First-principles data

We ran HSEsol on sodium lanthanum sulfide (NaLaS2) (R-3m, rhombohedral) and found that its theoretical smallest direct band-gap energy Eg,dir is 3.77 eV, its density ρ is 3.77 g/cc and its formation energy ΔEcp relative to the most competing phases is -38 meV/atom.
When Ba5Al16S29 (P1) is calculated with HSEsol, the theoretical smallest direct band-gap energy Eg,dir is 3.69 eV, the density ρ is 2.99 g/cc and the formation energy ΔEcp relative to the most competing phases is 48 meV/atom.